With DD-PBE0 on HSE06 geometries, we obtain for a Pt interstitial defect in elemental silicon (Si) (charge +1, spin 1/2, about C2h symmetry, nucleus: Pt with 6 Si at 2.38 to 2.43 Å, part of the defect, 2.38 Å from the atom with the most spin) (remark: transition-metal guests' couplings missed their lab check; probably depends on the cell's size; the orbital term is left out, and may be large) an axial hyperfine parameter b for platinum-195 (defined by A∥ = a + 2b) of -23.3 MHz.